* H interstitial in amorphous InGaZnO₄ (cooling rate 3 K/ps), model 2 (168 atoms/cell): HSE06 + transition-state theory with r2SCAN prefactors (remark: a learned potential made the glass; the activation energy is too high, to judge by measurements) log₁₀(D / cm² s⁻¹) in charge state +1 at 100 °C -18.9, log₁₀(D / cm² s⁻¹) in charge state +1 at 200 °C -15.1, log₁₀(D / cm² s⁻¹) in charge state +1 at 300 °C -12.6, log₁₀(D / cm² s⁻¹) in charge state +1 at 400 °C -10.8